Simulation summary

| Formula | System | Functional | Remark | IAO atomic charge of oxygen in the electronic ground state [e] |
|---|---|---|---|---|
| orthorhombic Hf₀.₅Zr₀.₅O₂(100) film on an amorphous Al₂O₃ substrate | O atom (bonded to 2 Zr at 2.02 to 2.12 Å and 1 Hf at 2.12 Å; 2.1 Å into the orthorhombic Hf0.5Zr0.5O2 from the interface) in a stack | HSE06 | one small model of the interface; the alloy is an ordered stand-in | -0.78 |
| HfO₂/Ge(001) stack | O atom (bonded to 1 Ge at 1.73 Å and 1 Hf at 2.14 Å with an angle of 135°; 1.2 Å into the amorphous HfO2 from the interface) in a stack | HSE06 | one small model of the interface | -0.82 |